DFT results

Calculations on BaSr2In3Sn3H3 (R3) with PBEsol+D3(BJ) yield a ΔH_f of -0.50 eV atom⁻¹.
With PBEsol, we obtain for cubic sodium silver titanium sulfide (NaAg3TiS4) (P-43m, #215) a ΔH_f of -0.73 eV atom⁻¹.
Calculations on cubic Ca-Mg-Sc-In compound CaMgScIn (F-43m, #216) with optB88-vdW yield a ΔH_f of -0.28 eV atom⁻¹.
With rSCAN, we obtain for cubic Sc-Li-Zn-Al compound ScLiZnAl (F-43m, #216) a ΔH_f of -0.33 eV atom⁻¹.
With HSE06, we obtain for monoclinic calcium aluminum nitride (Ca6Al2N) (C2/m, #12) (remark: doubtful: it includes the strain energy of another functional's geometry) a ΔH_f of -0.33 eV atom⁻¹.
With PET-OMat-S (machine-learned potential), we obtain for VTaNb (I4mm) a ΔH_f of 0.04 eV atom⁻¹.
With HSE06, we obtain for VW3CN3 (Amm2) a ΔH_f of -0.42 eV atom⁻¹.
With BEEF-vdW, we obtain for InGeSb2 (R-3m) a ΔH_f of 0.12 eV atom⁻¹.
Calculations on Ag3NbS2Te2 (C2) with LDA (remark: doubtful: it includes the strain energy of another functional's geometry) yield a ΔH_f of -0.23 eV atom⁻¹.
With LAK, we obtain for hexagonal yttrium indium nitride (Y2InN) (P63/mmc, #194) (remark: doubtful: it includes the strain energy of another functional's geometry) a ΔH_f of -1.14 eV atom⁻¹.
Calculations on tetragonal rubidium telluride (Rb2Te) (P4/nmm, #129) with PET-OMAD-S (machine-learned potential) yield a ΔH_f of -0.94 eV atom⁻¹.
With PBEsol, we obtain for triclinic Ca2Si3GeO10 (P-1, #2) a ΔH_f of -2.79 eV atom⁻¹.